First-principles data

Cr2Ta2O11 in R-3m; r2SCAN+U; density: 4.82 g/cm³; energy above competing phases: -8 meV/atom
Ru₃W in P6₃/mmc; r2SCAN meta-GGA; density: 14.39 g/cm³; energy above competing phases: -3 meV/atom; cohesive energy: 6.76 eV/atom; states at Fermi level: 1.00 per eV per atom
BrOTi in Pmmn; r2SCAN+D4; density: 4.22 g/cm³ [experiment: density = 4.22 g/cm³ (293 K, pycnometry)]
Cr₃Mn₂O₁₂ in P2₁/c; r2SCAN+U; density: 3.22 g/cm³; energy above competing phases: 35 meV/atom
orthorhombic CdCu₂GeS₄; r2SCAN meta-GGA; density: 4.62 g/cm³; energy above competing phases: -4 meV/atom; cohesive energy: 3.59 eV/atom [experiment: density = 4.6 g/cm³ (orthorhombic, from X-ray cell)]
russellite Bi₂O₆W; DFT (PBEsol); density: 9.44 g/cm³ [experiment: density = 9.5 g/cm³]
CdO₄Rh₂ in Fd-3m; r2SCAN meta-GGA; density: 7.46 g/cm³; energy above competing phases: -53 meV/atom; cohesive energy: 4.36 eV/atom
KSb3O4Cl2 in Amm2; r2SCAN+rVV10; density: 4.99 g/cm³; energy above competing phases: 27 meV/atom; cohesive energy: 3.90 eV/atom
Au₆Ca₂Si₃ in R-3c; r2SCAN meta-GGA; density: 10.80 g/cm³; energy above competing phases: 52 meV/atom; cohesive energy: 3.96 eV/atom; states at Fermi level: 0.39 per eV per atom
V2AlB6 in P6/mmm; r2SCAN meta-GGA; density: 4.47 g/cm³; energy above competing phases: 27 meV/atom; cohesive energy: 6.07 eV/atom; states at Fermi level: 0.24 per eV per atom
O₆SbSr₂Y in Fm-3m; r2SCAN meta-GGA; density: 5.58 g/cm³; energy above competing phases: 48 meV/atom; cohesive energy: 5.63 eV/atom
α-Ga4GeO8 in C2/m; r2SCAN meta-GGA; density: 5.65 g/cm³; energy above competing phases: 1 meV/atom; cohesive energy: 4.94 eV/atom
N₂Y₂Zr in Immm; r2SCAN meta-GGA; density: 5.88 g/cm³; energy above competing phases: 128 meV/atom; cohesive energy: 6.17 eV/atom; states at Fermi level: 0.60 per eV per atom
MgSe₃Zn₂ in Imm2; r2SCAN+rVV10; density: 4.60 g/cm³; energy above competing phases: 20 meV/atom; cohesive energy: 3.24 eV/atom
OTa in Pm-3m; r2SCAN meta-GGA; density: 13.17 g/cm³; energy above competing phases: 23 meV/atom; cohesive energy: 7.56 eV/atom; states at Fermi level: 0.27 per eV per atom
cubic perovskite BaO₃Zr; r2SCAN+rVV10; density: 6.22 g/cm³; energy above competing phases: -54 meV/atom; cohesive energy: 7.00 eV/atom [experiment: density = 6.26 g/cm³ (cubic, theoretical density)]
Dy₂MgO₆Ti in P2₁/c; PBE0; density: 7.31 g/cm³; energy above competing phases: 9 meV/atom
GeMn₂Ni₅ in Pbam; r2SCAN meta-GGA; density: 8.50 g/cm³; energy above competing phases: -1 meV/atom; cohesive energy: 4.47 eV/atom; states at Fermi level: 0.37 per eV per atom
Mo₂O₆W in P4₂/mnm; r2SCAN+U; density: 7.33 g/cm³; energy above competing phases: -13 meV/atom
chalcopyrite MgP₂Si in I-42d; r2SCAN meta-GGA; density: 2.28 g/cm³; energy above competing phases: -76 meV/atom; cohesive energy: 3.82 eV/atom [experiment: density = 2.3 g/cm³ (chalcopyrite, 298 K, X-ray)]
FeIr₂ in Immm; r2SCAN meta-GGA; density: 17.98 g/cm³; energy above competing phases: 94 meV/atom; cohesive energy: 6.33 eV/atom; states at Fermi level: 0.95 per eV per atom
P2-CoNaO₂; r2SCAN+U; density: 5.06 g/cm³; energy above competing phases: 13 meV/atom
Heusler Co2TiSn in Fm-3m; r2SCAN+rVV10; density: 8.59 g/cm³; energy above competing phases: -75 meV/atom; cohesive energy: 4.99 eV/atom; states at Fermi level: 0.21 per eV per atom [experiment: density = 8.49 g/cm³ (AlCu2Mn type, X-ray density)]
LiAg2Al in Fm-3m; r2SCAN meta-GGA; density: 6.68 g/cm³; energy above competing phases: -33 meV/atom; cohesive energy: 2.95 eV/atom; states at Fermi level: 0.26 per eV per atom
As₄BeGe₂Zn in I-4; r2SCAN meta-GGA; density: 5.10 g/cm³; energy above competing phases: 9 meV/atom; cohesive energy: 3.29 eV/atom
CdO₁₀P₂V₂ in Fdd2; r2SCAN+U; density: 4.41 g/cm³; energy above competing phases: -12 meV/atom
Cu₆GeO₈ in R-3m; r2SCAN+U; density: 5.16 g/cm³
Ag₂Ba in Imma; r2SCAN meta-GGA; density: 6.87 g/cm³; energy above competing phases: 8 meV/atom; cohesive energy: 2.87 eV/atom; states at Fermi level: 0.32 per eV per atom
TaW in Pm-3m; r2SCAN meta-GGA; density: 18.03 g/cm³; energy above competing phases: 9 meV/atom; cohesive energy: 8.06 eV/atom; states at Fermi level: 0.78 per eV per atom
Cu₂GeO₃ in Cmc2₁; r2SCAN meta-GGA; density: 5.42 g/cm³; energy above competing phases: 153 meV/atom; cohesive energy: 4.38 eV/atom
B₂O₅Th in C2/c; r2SCAN meta-GGA; density: 5.45 g/cm³; energy above competing phases: 8 meV/atom; cohesive energy: 7.24 eV/atom [experiment: B2O5Th (monoclinic, C2/m): density = 5.502 g/cm³ (calculated from lattice constants, X-ray)]
TaNi4Al3 in R-3m; r2SCAN meta-GGA; density: 8.25 g/cm³; energy above competing phases: 46 meV/atom; cohesive energy: 5.20 eV/atom; states at Fermi level: 0.51 per eV per atom